Computed values

rev-vdW-DF2 predicts that Rh(PF3) adsorbed on Al/Rh-terminated RhAl(110) has a closest Rh(ads)–Al(surf) contact of 2.37 Å, a shortest rhodium-rhodium bond from adsorbate to surface of 2.79 Å, a Rh–P bond length in the adsorbate of 2.17 Å and a F–P bond length in the adsorbate of 1.59 Å.